DFT results

ordered In0.5Ga0.5As, As primary knock-on atom (PKA), zinc blende with CuAu ordering, recoil atom bonded to 2 Ga and 2 In, 144-atom cell, T = 0 K, recoil along [0.53 -1 -0.79], 57° away from the closest nearest-neighbour bond direction, passing 1.5 Å from the In atom 4.7 Å ahead; r²SCAN molecular dynamics (remark: not checked against measurements; from the kinematics of one head-on collision with a free atom); minimum incident Xe ion energy to transfer the threshold displacement energy (any surviving defect): 12.3 eV; minimum incident electron energy to transfer the threshold displacement energy (any surviving defect): 301 keV
AlF3, F primary knock-on atom (PKA), α-AlF3, CN 2 (Al), 176-atom box at 0 K, [0.7 0.3 -1 0.95] recoil 28° from the nearest neighbour bond, impact parameter 0.8 Å on the F atom 5.0 Å away along the path; r²SCAN molecular dynamics (remark: not checked against measurements; from the kinematics of one head-on collision with a free atom); minimum incident Xe ion energy to transfer the threshold displacement energy (any surviving defect): 92.8 eV; minimum incident electron energy to transfer the threshold displacement energy (any surviving defect): 279 keV
Si2N2O, N primary knock-on atom (PKA), sinoite lattice with c < b < a, 3-fold Si-coordinated site, cell size 200 atoms, temperature 0 K, [-0.17 1 -0.64] knock-on, 54° off the vector to a bonded neighbour, Si atom 1.0 Å ahead with a lateral offset of 1.4 Å; r²SCAN molecular dynamics (remark: this method missed its lab check in oxides; from the kinematics of one head-on collision with a free atom); minimum incident Xe ion energy to transfer the threshold displacement energy (any surviving defect): 47.1 eV; minimum incident electron energy to transfer the threshold displacement energy (any surviving defect): 95.7 keV
AlN [P6_3mc], Al primary knock-on atom (PKA), wurtzite lattice, 4 N nearest neighbours, simulation cell of 192 atoms at 0 K, initial velocity at roughly 3° to [000-1] and 69° to the direction towards a bonded neighbour, along a line passing 0.2 Å from the N atom 3.1 Å in front; r²SCAN molecular dynamics (remark: not checked against measurements; from the kinematics of one head-on collision with a free atom); minimum incident Xe ion energy to transfer the threshold displacement energy (any surviving defect): 180 eV; minimum incident electron energy to transfer the threshold displacement energy (any surviving defect): 731 keV